Calculated properties

r2SCAN predicts that V_O + F near the interface of a-HfO2 on a-InGaZnO4 (2.0 Å from interface 2 on the amorphous InGaZnO4 side) (remark: one site in one model; shallow levels aren't counted) has a thermodynamically stable charge state for all Fermi levels in the gap of amorphous InGaZnO4 of 1 e.
r2SCAN gives C_O + F near the interface of amorphous Al2O3 on amorphous InGaZnO4 (2.8 Å from interface 1 on the amorphous InGaZnO4 side) (remark: one site in one model; shallow levels aren't counted; includes a wider rearrangement of the stack) a thermodynamically stable charge state for all Fermi levels in the gap of amorphous InGaZnO4 of 5 e.